DFT results

- Au at an Ta site in a-Ta50C25N25, averaged over sites: r²SCAN (remark: not checked against measurements; a learned potential made the glass; some hops don't start from their lowest state; some hops differ from the host atom's; only 1 site gave a value; sites were chosen for an easy hop of the host's atom) Q − Q_self for the vacancy hop, with Ta as the self-diffusing atom (barrier difference less binding) -1.30 eV
- W at an Ta site in a-Cu50Ta50, averaged over sites: RPBE on r2SCAN geometries (remark: the same calculation in r2SCAN missed its lab check; a learned potential made the glass; some hops don't start from their lowest state; only 2 sites gave a value; sites were chosen for an easy hop of the host's atom) Q − Q_self for the vacancy hop, with Ta as the self-diffusing atom (barrier difference less binding) 0.65 eV